reaction [Sn(OH)$_{4}$(H$_{2}$O)$_{2}$] + C$_{2}$H$_{5}$NO$_{2}$ ⇌ [Sn(C$_{2}$H$_{4}$NO$_{2}$)(OH)$_{3}$(H$_{2}$O)] + 2 H$_{2}$O in aqueous solution, ligand, in any protonation state: glycinate
functional: PBE0-D3(BJ)/SMD//B3LYP-D4 with no outer waters
remark: not checked against measurements, and ωB97M-V/SMD's mean absolute error on binding constants is 8.1 log units
common logarithm of the reaction equilibrium constant at 25 °C: 9.1

aqueous equilibrium [MoO3(OH)]⁻ + C2H2O4 ⇌ [MoO2(C2O4)(OH)(H2O)]⁻, ligand, in any protonation state: oxalate
functional: ωB97M-V/SMD//B3LYP-D4 with no outer waters
remark: not checked against measurements, and ωB97M-V/SMD's mean absolute error on binding constants is 8.1 log units
common logarithm of the reaction equilibrium constant at 25 °C: 7.4
standard Gibbs free energy of reaction at 25 °C: -42.2 kJ mol⁻¹

the aqueous equilibrium [Zr(C2O4)(OH)2(H2O)3] + C2H2O4 ⇌ [Zr(C2O4)2(H2O)4] + H2O, ligand, in any protonation state: oxalate
functional: r2SCAN-D4/SMD//B3LYP-D4 with no outer waters
remark: not checked against measurements, and ωB97M-V/SMD's mean absolute error on binding constants is 8.1 log units
common logarithm of the reaction equilibrium constant at 25 °C: 9.9

formation of [Sn(SO$_{4}$)(OH)$_{2}$(H$_{2}$O)$_{3}$] from [Sn(OH)$_{4}$(H$_{2}$O)$_{2}$], HSO$_{4}$⁻ and H⁺ in aqueous solution with release of H$_{2}$O, ligand, in any protonation state: sulfate
functional: ωB97M-V/SMD//B3LYP-D4 with 12 explicit outer waters plus a DLPNO-CCSD(T) correction found without them
remark: not checked against measurements, and ωB97M-V/SMD's mean absolute error on binding constants is 1.8 log units
common logarithm of the reaction equilibrium constant at 25 °C: 5.3

aqueous equilibrium [MoO3(OH)]⁻ + HF ⇌ [MoO3F(H2O)]⁻
functional: ωB97M-V/C-PCM//B3LYP-D4 with no outer waters
remark: not checked against measurements, and ωB97M-V/SMD's mean absolute error on binding constants is 8.1 log units
common logarithm of the reaction equilibrium constant at 25 °C: 3.3

ligand-exchange equilibrium [Hf(OH)$_{4}$(H$_{2}$O)$_{2}$] + HF ⇌ [HfF(OH)$_{3}$(H$_{2}$O)$_{2}$] + H$_{2}$O in water
functional: PBE0-D3(BJ)/SMD//B3LYP-D4 with no outer waters
remark: not checked against measurements, and ωB97M-V/SMD's mean absolute error on binding constants is 8.1 log units
common logarithm of the reaction equilibrium constant at 25 °C: 12.1

the aqueous equilibrium [MoO3(C2H3O2)]⁻ + C2H4O2 ⇌ [MoO3(C2H3O2)(C2H4O2)]⁻, ligand, in any protonation state: acetate
functional: LC-ωPBE-D3(BJ)/SMD//B3LYP-D4 with no outer waters
remark: not checked against measurements, and ωB97M-V/SMD's mean absolute error on binding constants is 8.1 log units
common logarithm of the reaction equilibrium constant at 25 °C: -1.6

aqueous complexation of [Si(OH)$_{4}$] by C$_{3}$H$_{4}$O$_{4}$ to produce [Si(C$_{3}$H$_{3}$O$_{4}$)(OH)$_{3}$(H$_{2}$O)], ligand, in any protonation state: malonate
functional: PBE0-D3(BJ)/SMD//B3LYP-D4 with 12 explicit outer waters
remark: not checked against measurements, and ωB97M-V/SMD's mean absolute error on binding constants is 1.8 log units
common logarithm of the reaction equilibrium constant at 25 °C: -7.9

the aqueous equilibrium [TiO(H2O)5]²⁺ + NH2OH ⇌ [Ti(NH2O)(OH)(H2O)4]²⁺ + H2O, ligand, in any protonation state: hydroxylamine
functional: r2SCAN-D4/SMD//B3LYP-D4 with no outer waters
remark: not checked against measurements, and ωB97M-V/SMD's mean absolute error on binding constants is 8.1 log units
common logarithm of the reaction equilibrium constant at 25 °C: 11.6

reaction of [TiOF$_{2}$(OH)$_{2}$]²⁻ with HF in water to give [TiOF$_{3}$(OH)]²⁻ and H$_{2}$O
functional: r2SCAN-D4/SMD//B3LYP-D4 with no outer waters
remark: not checked against measurements, and ωB97M-V/SMD's mean absolute error on binding constants is 8.1 log units
common logarithm of the reaction equilibrium constant at 25 °C: 12.5

the aqueous equilibrium [TeO(OH)5]⁻ + HF ⇌ [TeOF(OH)4]⁻ + H2O
functional: ωB97M-V/SMD//B3LYP-D4 with 12 explicit outer waters
remark: not checked against measurements, and ωB97M-V/SMD's mean absolute error on binding constants is 1.8 log units
common logarithm of the reaction equilibrium constant at 25 °C: 1.7
standard Gibbs free energy of reaction at 25 °C: -9.9 kJ mol⁻¹

reaction of [TiO(H$_{2}$O)$_{5}$]²⁺ with H$_{3}$PO$_{4}$ in water to give [TiO(H$_{3}$PO$_{4}$)(H$_{2}$O)$_{4}$]²⁺ and H$_{2}$O, ligand, in any protonation state: phosphate
functional: r2SCAN-D4/SMD//B3LYP-D4 with no outer waters
remark: not checked against measurements, and ωB97M-V/SMD's mean absolute error on binding constants is 8.1 log units
common logarithm of the reaction equilibrium constant at 25 °C: 0.4

the aqueous equilibrium [CrO3F]⁻ + HF ⇌ [CrO2F2(OH)]⁻
functional: ωB97M-V/C-PCM//B3LYP-D4 with no outer waters
remark: not checked against measurements, and ωB97M-V/SMD's mean absolute error on binding constants is 8.1 log units
common logarithm of the reaction equilibrium constant at 25 °C: -11.1

ligand-exchange equilibrium [VO(OH)$_{3}$] + HF ⇌ [VOF(OH)$_{2}$] + H$_{2}$O in water
functional: r2SCAN-D4/SMD//B3LYP-D4 with 12 explicit outer waters
remark: not checked against measurements, and ωB97M-V/SMD's mean absolute error on binding constants is 1.8 log units; a species often fell apart among outer waters
common logarithm of the reaction equilibrium constant at 25 °C: 1.2

complexation of [HfCl(OH)$_{3}$(H$_{2}$O)$_{2}$] by Cl⁻ in water that consumes H⁺ and yields [HfCl$_{2}$(OH)$_{2}$(H$_{2}$O)$_{2}$] plus H$_{2}$O
functional: LC-ωPBE-D3(BJ)/SMD//B3LYP-D4 with no outer waters and a literature proton hydration energy
remark: not checked against measurements, and ωB97M-V/SMD's mean absolute error on binding constants is 8.1 log units
common logarithm of the reaction equilibrium constant at 25 °C: 9.6

ligand-exchange equilibrium [Ta(C$_{2}$O$_{4}$)(OH)$_{3}$(H$_{2}$O)] + C$_{2}$H$_{2}$O$_{4}$ ⇌ [TaO(C$_{2}$HO$_{4}$)(C$_{2}$O$_{4}$)(H$_{2}$O)$_{2}$] + H$_{2}$O in water, ligand, in any protonation state: oxalate
functional: LC-ωPBE-D3(BJ)/SMD//B3LYP-D4 with no outer waters
remark: not checked against measurements, and ωB97M-V/SMD's mean absolute error on binding constants is 8.1 log units
common logarithm of the reaction equilibrium constant at 25 °C: -3.6

reaction of [PtCl4(OH)2]²⁻ with Cl⁻ and H⁺ in water to give [PtCl5(OH)]²⁻ and H2O
functional: ωB97M-V/SMD//B3LYP-D4 with 12 explicit outer waters plus a DLPNO-CCSD(T) correction found without them
remark: not checked against measurements, and ωB97M-V/SMD's mean absolute error on binding constants is 1.8 log units
common logarithm of the reaction equilibrium constant at 25 °C: 5.7

the aqueous equilibrium [Si(OH)4] + C9H7NO ⇌ [Si(C9H6NO)(OH)3] + H2O, ligand, in any protonation state: 8-hydroxyquinolinate
functional: LC-ωPBE-D3(BJ)/SMD//B3LYP-D4 with no outer waters
remark: not checked against measurements, and ωB97M-V/SMD's mean absolute error on binding constants is 8.1 log units
common logarithm of the reaction equilibrium constant at 25 °C: -2.4

reaction of [VO$_{2}$(H$_{2}$O)$_{4}$]⁺ with H$_{3}$PO$_{4}$ in water to give [VO$_{2}$(H$_{3}$PO$_{4}$)(H$_{2}$O)$_{3}$]⁺ and H$_{2}$O, ligand, in any protonation state: phosphate
functional: ωB97M-V/SMD//B3LYP-D4 with 12 explicit outer waters
remark: not checked against measurements, and ωB97M-V/SMD's mean absolute error on binding constants is 1.8 log units; a species often fell apart among outer waters
common logarithm of the reaction equilibrium constant at 25 °C: -3.2
standard Gibbs free energy of reaction at 25 °C: 18.1 kJ mol⁻¹

reaction [WO$_{2}$(OH)$_{2}$(H$_{2}$O)$_{2}$] + C$_{2}$H$_{2}$O$_{4}$ ⇌ [WO(C$_{2}$O$_{4}$)(OH)$_{2}$(H$_{2}$O)] + 2 H$_{2}$O in aqueous solution, ligand, in any protonation state: oxalate
functional: DLPNO-CCSD(T)/CBS//B3LYP-D4 plus ωB97M-V/SMD solvation with no outer waters
remark: not checked against measurements, and ωB97M-V/SMD's mean absolute error on binding constants is 8.1 log units
common logarithm of the reaction equilibrium constant at 25 °C: 3.1

reaction [WO$_{4}$]²⁻ + C$_{2}$H$_{5}$NO$_{2}$ ⇌ [WO$_{3}$(C$_{2}$H$_{4}$NO$_{2}$)(OH)]²⁻ in aqueous solution, ligand, in any protonation state: glycinate
functional: LC-ωPBE-D3(BJ)/SMD//B3LYP-D4 with no outer waters
remark: not checked against measurements, and ωB97M-V/SMD's mean absolute error on binding constants is 8.1 log units
common logarithm of the reaction equilibrium constant at 25 °C: -0.8

ligand-exchange equilibrium [RuOF$_{4}$(H$_{2}$O)] + HF ⇌ [RuOF$_{4}$(HF)] + H$_{2}$O in water
functional: ωB97M-V/C-PCM//B3LYP-D4 with no outer waters
remark: not checked against measurements, and ωB97M-V/SMD's mean absolute error on binding constants is 8.1 log units
common logarithm of the reaction equilibrium constant at 25 °C: -9.6

reaction of [Sn(OH)$_{6}$]²⁻ with H$_{2}$O$_{2}$ in water to give [Sn(HO$_{2}$)(OH)$_{5}$]²⁻ and H$_{2}$O, ligand, in any protonation state: peroxide
functional: DLPNO-CCSD(T)/CBS//B3LYP-D4 plus ωB97M-V/SMD solvation with no outer waters
remark: not checked against measurements, and ωB97M-V/SMD's mean absolute error on binding constants is 8.1 log units
common logarithm of the reaction equilibrium constant at 25 °C: 2.5

ligand-exchange equilibrium [Ti(OH)$_{4}$(H$_{2}$O)$_{2}$] + H$_{3}$PO$_{4}$ ⇌ [TiO(HPO$_{4}$)(H$_{2}$O)$_{4}$] + H$_{2}$O in water, ligand, in any protonation state: phosphate
functional: LC-ωPBE-D3(BJ)/SMD//B3LYP-D4 with no outer waters
remark: not checked against measurements, and ωB97M-V/SMD's mean absolute error on binding constants is 8.1 log units
common logarithm of the reaction equilibrium constant at 25 °C: 8.7